Calculated properties

When an Al atom (in C4H10AlO4; bonded to O and C, and to 3 O of the surface) of the adsorbed product of the step O-AlMe(OiPr)* + O3 → O-AlMe(OCMe2-OOOH)* (earlier: AlMe2(OiPr) monomer binds at O-H and loses Me as CH4) on hydroxylated α-Al2O3(0001) surface with 15.3 bridging OH groups per nm² (surface coverage 0.73 nm⁻²) is calculated with r2SCAN ΔSCF on r2SCAN+rVV10 geometries (remark: not checked against measurements; the product may have lower forms), the E_B(Al 2p3/2) − E_B(Al 2p3/2 of gaseous AlMe2(OiPr), site bonded to O and 2 C) is -1.80 eV, the initial-state part of the Al 2p3/2 shift (relative to Al bonded to O and 2 C in gaseous AlMe2(OiPr)) is -0.83 eV and the screening contribution to the Al 2p3/2 CLS vs. Al bonded to O and 2 C in gas-phase Me2AlOiPr is -0.97 eV. When an Al atom (bonded to 3 I, and to O of the surface) of intact adsorbed AlI3 on α-cristobalite SiO2(101) with 4.9 single silanols per nm² (coverage 0.61 per nm²) is calculated with HSE06 ΔSCF on r2SCAN+rVV10 geometries (remark: not checked against measurements), the Al 2p3/2 binding energy shift relative to Al bonded to 3 I in gas-phase AlI3 is -0.85 eV. We ran PBEsol ΔSCF on r2SCAN+rVV10 geometries on an Al atom (in C4H10AlO; bonded to O and C, and to Cl of the surface) of reacted AlMe2(OiPr) (split into C4H10AlClO (with Cl from the slab, with no bond to the surface) and CH3 (on Ge)) on Si0.5Ge0.5(100)-(2×1) slab whose dimer atoms each carry one Cl (surface coverage 0.82 nm⁻²) (remark: not checked against measurements; one random arrangement of the alloy; other products may be lower) and found that its E_B(Al 2p3/2) − E_B(Al 2p3/2 of gaseous AlMe2(OiPr), site bonded to O and 2 C) is 0.09 eV. We ran PBEsol ΔSCF on r2SCAN+rVV10 geometries on a surface Al atom (bonded to F and 3 N; 1.7 Å below the adsorbate-free surface's top heavy atom) beside intact adsorbed acetic acid on AlN(0001), with three F for every four top Al atoms (coverage 1.00 per nm²) (remark: its lab check passed, but had no case like this; the slab has an unscreened polarization field; the slab's own field lowers the top's lines by roughly 0.55 eV against the substrate's; a bond of the surface opens) and found that its Al 2p3/2 core-level shift with respect to the substrate line is -0.31 eV. When an Al atom (in C4H10AlO; bonded to O and C, and to 2 N and 2 Ti of the surface) of the adsorbed product of the step AlMe2(OiPr) → AlMe(OiPr)* + Me* on bare, unpassivated (100) TiN (surface coverage 0.86 nm⁻²) is calculated with PBEsol ΔSCF on r2SCAN+rVV10 geometries (remark: not checked against measurements; the program warned about the relaxation's electronic state; the product may have lower forms), the core-level Al 2p3/2 binding-energy shift (relative to Al bonded to O and 2 C in gaseous AlMe2(OiPr), after adding the adsorbate-free surface's work function) is -2.53 eV. When an Al atom (in CH3Al; bonded to C, and to 3 Cu of the surface) of the adsorbed product of the step AlMe2* → AlMe* + Me* (earlier: AlMe3 monomer dissociates at its bond to Me) on adsorbate-free Cu(111) (surface coverage 1.14 nm⁻²) is calculated with PBEsol ΔSCF on r2SCAN+rVV10 geometries (remark: not checked against measurements; the product may have lower forms), the core-level Al 2p3/2 binding-energy shift (relative to Al bonded to 3 C in gaseous AlMe3, after adding the adsorbate-free surface's work function) is -1.61 eV. We ran RPBE ΔSCF on r2SCAN+rVV10 geometries on an Al atom (bonded to 2 C, and to Si of the surface) of intact adsorbed AlHMe2 on bare NiSi(010), in the setting Pnma, whose b is the shortest axis (coverage 0.89 per nm²) (remark: not checked against measurements; the thin slab distorts; the surface is metastable, as it has a lower form; partly dissociated, with a bond stretched by over 18%; at best metastable, as a reacted form is lower) and found that its core-level Al 2p3/2 binding-energy shift (relative to Al bonded to H and 2 C in gaseous AlHMe2, after adding the adsorbate-free surface's work function) is -2.63 eV. When an Al atom (in CH3AlCl; bonded to C and Cl, and to 2 O of the surface) of reacted AlMe2Cl (split into CH3AlCl (on Cu and O) and CH3O (with O from the slab, with no bond to the surface)) on bare, unpassivated (111) Cu2O (surface coverage 0.81 nm⁻²) is calculated with r2SCAN ΔSCF on r2SCAN+rVV10 geometries (remark: not checked against measurements; another termination may be more stable; the surface is metastable, as it has a lower form; other products may be lower), the ΔE_B(Al 2p3/2) relative to gaseous Me2AlCl (reference Al bound to 2 C and Cl) is -1.06 eV, the initial-state Al 2p3/2 core-level binding-energy shift (reference: Al bonded to 2 C and Cl in gaseous AlMe2Cl) is 0.65 eV and the ΔBE_final(Al 2p3/2) vs. gas-phase AlMe2Cl, Al with 2 C and Cl neighbours is -1.71 eV. We ran HSE06 ΔSCF on r2SCAN+rVV10 geometries on an Al atom (bonded to 3 Cl, and to F of the surface) of intact adsorbed AlCl3 on surface-fluorinated (-111)-oriented monoclinic HfO2 (fluorine areal density 18.3 nm⁻²) (surface coverage 0.76 nm⁻²) (remark: not checked against measurements; the surface is metastable, as it has a lower form; a bond of the surface opens) and found that its Al 2p3/2 binding energy shift relative to Al bonded to 3 Cl in gas-phase AlCl3 is -0.43 eV.